First-principles data

Within MACE-MPA-0 (machine-learned potential), Ca4RbKCs2Sb4 [#107] (uniaxial [100] strain of -1%) is found to have an elastic strain energy of 0.417 meV atom⁻¹ and a uniaxial stress (tension positive) of -0.327 GPa.
B2 MnNi [#221] (uniaxial [001] strain of +3%) was studied in PBEsol, where its DOS within ~0.2 eV of E_F equals 0.745 states/eV per atom, its average Fermi velocity equals 3.359 10⁵ m/s, its spin polarisation near the Fermi level equals -60.50 %, its maximum site-projected spin moment equals 3.435 Bohr magnetons, its elastic strain energy equals 0.638 meV atom⁻¹ and its uniaxial stress (tension positive) equals 0.987 GPa.
NiCu3 [Pmmm] was studied in PBEsol+SOC, where its DOS within ~0.2 eV of E_F equals 0.525 states/eV per atom.
Sn5GeSi3C [#8] (-3% biaxial strain parallel to (001)) was studied in r2SCAN, where its DOS within ~0.2 eV of E_F equals 0.054 states/eV per atom, its elastic strain energy equals 18.41 meV atom⁻¹ and its mean in-plane stress (negative in compression) equals -4.067 GPa.
ZrZn2Si [P4/mmm] (on the lattice of TiZn2Si) was studied in r2SCAN, where its room-temperature resistivity equals 6 μΩ-cm.
Within LDA, Ga5P3Sb2 [#160] (uniaxial [11-20] strain of +1.6%) is found to have a volume per atom of 23 Å^3/atom.
Within HSE06, BiCaS2Br [#12] is found to have a theoretical band-gap energy of 2.7 eV.
Within LDA, KCN [Pmmn] (+2.25% shear strain between [001] and [100]) is found to have a theoretical minimum direct band gap of 5.209 eV.
Within r2SCAN, CrTiN [#129] is found to have a ρ of 6.132 g cm⁻³, a mean nearest-neighbour (NN) spacing of 2.014 Å, a lattice parameter a of 2.947 Å, a unit cell dimension c of 7.102 Å and a mean distance between the Cr site and its first-shell neighbors of 1.977 Å.
Within MACE-MPA-0 (machine-learned potential), Cu3CrTe4 [#215] is found to have a Voigt–Reuss–Hill shear modulus of 14.05 GPa, a VRH-averaged elastic modulus E of 35.35 GPa, an elastic stiffness c11 of 40.26 GPa, an elastic stiffness c12 of 16.36 GPa, an elastic stiffness c44 of 15.66 GPa and an ω_max(Γ) of the simulation cell of 257.9 cm⁻¹.
MnNa3H6 [#148] (-3.6% biaxial strain parallel to (11-20)) was studied in HSEsol, where its lowest zone-centre optic mode frequency (negative when imaginary) equals 100.2 cm⁻¹.
Within r2SCAN, ZnCu3MnHf [#160] (remark: not the ground state) is found to have a net magnetization of 0.6 μB per atom.
Within HSE06, GaAl2InP4 [#25] is found to have a volume per atom of 22 Å^3/atom.
HgSrSi [#194] (uniaxial [0001] strain of +0.8%) was studied in SOGGA, where its volume per atom equals 25 Å^3/atom.
chalcopyrite-type CuPN2 (-2.4% biaxial strain in (110), no Poisson relaxation) was studied in PBEsol, where its theoretical minimum direct band gap equals 1.967 eV.
SnCs2P2 [#72] was studied in HSE06, where its conduction-band effective mass equals 0.24 m0.
Within LDA, As2Te5 [#12] is found to have a formation enthalpy of 0.1 eV/atom.
Within PBEsol, GaAl4N2Sb3 [I-4m2] is found to have a volume per atom of 19 Å^3/atom.
Within PBEsol, Zn5Mg2O7 [#160] is found to have an elastic stiffness c13 of 90.58 GPa, an elastic stiffness c33 of 224.8 GPa, an elastic stiffness c44 of 35.17 GPa, a polycrystalline Poisson's ratio ν (Hill average) of 0.363, a polycrystalline longitudinal sound velocity of 6.260 km s⁻¹ and an isotropic aggregate V_S of 2.904 km s⁻¹.
Within SevenNet-l3i5 (machine-learned potential), GaVF6 [#148] (+2.25% biaxial strain parallel to (0001)) is found to have a volume per atom of 13 Å^3/atom.
Within PBEsol, NiIrYP2 [#119] is found to have a ρ of 9.102 g cm⁻³, a mean nearest-neighbour (NN) spacing of 2.431 Å, a lattice parameter a of 3.906 Å, a unit cell dimension c of 9.606 Å and a mean distance between the yttrium site and the 16 closest atoms of 3.039 Å.
Al2InScN4 [#166] (under an applied pressure of 10 GPa) was studied in r2SCAN, where its volume per atom equals 10 Å^3/atom.
TaTi2GeSi5 [#5] was studied in PET-MAD-S 1.6 (machine-learned potential), where its formation enthalpy equals -0.5 eV/atom.
tetragonal HfSrO3 [#140] (+1.5% biaxial strain in (110), no Poisson relaxation) was studied in PET-OMat-S (machine-learned potential), where its elastic strain energy equals 7.576 meV atom⁻¹ and its mean in-plane stress (negative in compression) equals 5.608 GPa.